Calculated properties

r2SCAN gives an O atom (bonded to 1 In, 2 Ga and 1 Zn; 3.19 Å from the defect) at an O vacancy (charge +2; the missing O was bonded to 2 In and 1 Ga; nearest metals In at 2.2 Å, Ga at 2.5 Å, In at 2.5 Å, Zn at 3.4 Å and In at 3.9 Å) in amorphous In-Ga-Zn oxide (In:Ga:Zn = 1:1:2) (remark: not checked against measurements; a learned potential made the glass; includes a lasting rearrangement of the glass; without the cell's charged background, about 0.2 eV higher per unit of positive charge; with the core hole its sign may differ) an initial-state O 1s binding-energy shift (relative to its element's mean in the defect-free film) of 0.86 eV and an initial-state O 1s binding-energy shift (relative to the same atom without the defect) of 0.27 eV.

r2SCAN predicts that an O atom (neighbours Ga at 1.86 Å (which has 4 O), Zn at 2.04 Å (4 O), Zn at 2.12 Å (4 O), In at 2.34 Å (6 O)) in InGaZnO4 in a low-density amorphous state at 4.75 g/cm³ (defect-free, quenched sample 8) (remark: not checked against measurements; a learned potential made the glass) has an initial-state O 1s binding-energy shift (relative to its element's mean in the defect-free film) of -0.15 eV.